First-principles data

ordered Ta0.5Nb0.5O2 (space group Pmn21)
functional: WC
calculated band gap: 0.00 eV

PdNiIn2Bi (space group P3m1), +1.5% (10-10) biaxial strain
functional: r²SCAN
N(E) within ~0.2 eV of EF: 0.473 states/eV per atom
mean biaxial stress (tension positive): 1.134 GPa

TiFe2In (space group P4/mmm)
functional: LDA
N(E) within ~0.2 eV of EF: 1.004 states/eV per atom
average Fermi velocity: 1.693 10⁵ m/s
spin polarization around the Fermi energy: -73.43 %
maximum site-projected spin moment: 0.636 μ_B
MCA energy (positive for easy-axis anisotropy): -0.012 meV atom⁻¹
MAE density (easy axis if positive): -0.142 MJ/m³

Sc5SbBi4 (space group I4/m)
functional: r²SCAN
calculated band gap: 0.00 eV